MACE-MPA-0 (machine-learned potential) run on Y2GeSiO7 (Cm, #8), under biaxial strain of +2% in the (001) plane finished: E_strained − E_unstrained = 5.836 meV/atom, half-trace of the in-plane stress tensor (compression negative) = 3.370 GPa
PET-MAD-S 1.6 (machine-learned potential) run on ordered YSc0.5In1.5N3 (C2, #5), under uniaxial strain of +1.6% in the [001] direction finished: E_strained − E_unstrained = 2.754 meV/atom, stress along the uniaxial loading direction (positive for tension) = 4.111 GPa
PBEsol run on SnGeSi2O8 (C2), -3% biaxial strain in the (001) plane (remark: doubtful: it includes the strain energy of another functional's geometry) finished: E_strained − E_unstrained = -0.472 meV/atom
rigid-ion Morse (force field) run on ordered Ge0.25Si0.75O2 (Cmmm, #65), under biaxial strain of -1.6% in the (001) plane finished: E_strained − E_unstrained = 6.310 meV/atom, half-trace of the in-plane stress tensor (compression negative) = -7.631 GPa
PBE run on ordered In0.4Al0.6P0.4As0.6 (Cm, #8), under uniaxial strain of +0.8% in the [001] direction finished: E_strained − E_unstrained = 0.545 meV/atom, stress along the uniaxial loading direction (positive for tension) = 0.902 GPa
LDA run on Si2GeO6 (C222, #21), under biaxial strain of -2% in the (001) plane finished: E_strained − E_unstrained = 4.263 meV/atom, half-trace of the in-plane stress tensor (compression negative) = -2.219 GPa
PBE+D3 run on InGaAlSb3 (Imm2, #44), under uniaxial strain of -1% in the [001] direction finished: E_strained − E_unstrained = 0.470 meV/atom, stress along the uniaxial loading direction (positive for tension) = -0.464 GPa
PET-OMAD-S (machine-learned potential) run on BaPO3 (P2_1/c, #14), uniaxial [100] strain of +3%, laterally clamped finished: E_strained − E_unstrained = 2.965 meV/atom, stress along the uniaxial loading direction (positive for tension) = 1.756 GPa
PBE run on ordered Mg0.5Zn0.5O (P4/mmm, #123), under uniaxial strain of -3% in the [100] direction finished: E_strained − E_unstrained = 6.909 meV/atom, stress along the uniaxial loading direction (positive for tension) = -7.647 GPa
PET-MAD-S 1.6 (machine-learned potential) run on Ti3NiSi4 (Pmc21), +1% biaxial strain in the (001) plane finished: E_strained − E_unstrained = 1.928 meV/atom, half-trace of the in-plane stress tensor (compression negative) = 2.062 GPa
PET-OMat-S (machine-learned potential) run on Sr3TiMoO7 (I4mm), +0.8% uniaxial strain along [100] finished: E_strained − E_unstrained = 0.431 meV/atom, stress along the uniaxial loading direction (positive for tension) = 1.214 GPa
r2SCAN run on GaAl3N4 (P-4m2), -1.2% biaxial strain in the (110) plane finished: E_strained − E_unstrained = 3.071 meV/atom, half-trace of the in-plane stress tensor (compression negative) = -3.731 GPa
PBE run on ordered Ge0.75Si0.25 (P-4m2, #115), under uniaxial strain of +0.75% in the [100] direction finished: E_strained − E_unstrained = 0.503 meV/atom, stress along the uniaxial loading direction (positive for tension) = 0.936 GPa
EAM (force field) run on Cu3Al5 (Pm, #6), under uniaxial strain of +1% in the [100] direction finished: E_strained − E_unstrained = 0.434 meV/atom, stress along the uniaxial loading direction (positive for tension) = 0.950 GPa
LDA run on ZnSnO3 (zinc metastannate) (C2/m, #12), under uniaxial strain of -3% in the [001] direction finished: E_strained − E_unstrained = 3.605 meV/atom, stress along the uniaxial loading direction (positive for tension) = -2.966 GPa
MACE-MPA-0 (machine-learned potential) run on sigma-Ta2Al (P4_2/mnm, #136), under uniaxial strain of +1% in the [110] direction finished: E_strained − E_unstrained = 1.164 meV/atom, stress along the uniaxial loading direction (positive for tension) = 2.181 GPa
PET-MAD-S 1.6 (machine-learned potential) run on Hf2ZrAl (Pmm2, #25), ε_biax = +1.6% in the (010) plane, all other strains zero finished: E_strained − E_unstrained = 7.803 meV/atom, half-trace of the in-plane stress tensor (compression negative) = 3.549 GPa
PET-OMAD-S (machine-learned potential) run on ordered Ge1.5Si1.5N4 (Imm2, #44), under biaxial strain of +1% in the (001) plane finished: E_strained − E_unstrained = 2.857 meV/atom, half-trace of the in-plane stress tensor (compression negative) = 4.908 GPa
SevenNet-l3i5 (machine-learned potential) run on HgZn5Se6 (Pm), +2% biaxial strain in the (001) plane finished: E_strained − E_unstrained = 5.817 meV/atom, half-trace of the in-plane stress tensor (compression negative) = 1.843 GPa
PBEsol run on MgZn3O4 (I-42m), -1.5% biaxial strain in the (001) plane finished: E_strained − E_unstrained = 1.978 meV/atom, half-trace of the in-plane stress tensor (compression negative) = -1.534 GPa
PBEsol run on PtS (platinum(II) sulfide) (P4_2/mmc, #131), ε_biax = +2% in the (001) plane, all other strains zero finished: E_strained − E_unstrained = 11.90 meV/atom, half-trace of the in-plane stress tensor (compression negative) = 5.077 GPa
PBEsol run on ordered PbHf0.5Ti0.5O3 (Fm-3m, #225), under biaxial strain of -2.25% in the (001) plane (remark: doubtful) finished: E_strained − E_unstrained = 16.70 meV/atom
PET-OMAD-S+D3(BJ) (machine-learned potential) run on ordered Cd0.5Hg0.5Cl0.75I1.25 (Pmm2, #25), under biaxial strain of +2% in the (001) plane (remark: doubtful: it relaxed to a cell whose proportions differ from the given one's by over 8%) finished: E_strained − E_unstrained = 0.843 meV/atom, half-trace of the in-plane stress tensor (compression negative) = 0.215 GPa
PET-MAD-S 1.6 (machine-learned potential) run on ordered Sn0.25Si0.75 (Pmn2_1, #31), +5.4% shear deformation between [010] and [100] finished: E_strained − E_unstrained = 6.567 meV/atom, shear stress τ = 1.695 GPa